DFT results

Within RPBE on r2SCAN geometries, an excess Si atom in non-crystalline Zr₄₁Si₁₁N₄₈ (relaxed from the largest voids, mean over sites) (remark: the same calculation in r2SCAN missed its lab check; a learned potential made the glass; the glass settled further at some sites; a lower path may be missing; single hops understate the barrier to diffusion) is found to have a barrier of the easiest single hop of 0.73 eV and a solution energy at the easiest hop's saddle (against bulk Si) of 1.25 eV.
Within r2SCAN meta-GGA, an excess P atom in non-crystalline W₃₆Si₁₄N₅₀ (relaxed from the largest voids, mean over sites) (remark: this method missed its lab check; a learned potential made the glass; some hops end in hardly any well; some hops don't start from their lowest state; the glass settled further at some sites; single hops understate the barrier to diffusion) is found to have a barrier of the easiest single hop of 1.31 eV and a solution energy at the easiest hop's saddle (against bulk P) of 1.58 eV.
an extra Li atom in amorphous Ta40W35Si25 (relaxed from the largest voids, mean over sites) was studied in RPBE on r2SCAN geometries (remark: the same calculation in r2SCAN missed its lab check; a learned potential made the glass; other atoms move most in some hops; the glass settled further at some sites; single hops understate the barrier to diffusion), where its barrier of the easiest single hop equals 1.07 eV and its solution energy at the easiest hop's saddle (against bulk Li) equals 1.93 eV.
Within RPBE on r2SCAN geometries, an excess P atom in non-crystalline WSi₂ (relaxed from the largest voids, mean over sites) (remark: the same calculation in r2SCAN missed its lab check; a learned potential made the glass; single hops understate the barrier to diffusion) is found to have a barrier of the easiest single hop of 1.03 eV and a solution energy at the easiest hop's saddle (against bulk P) of 1.25 eV.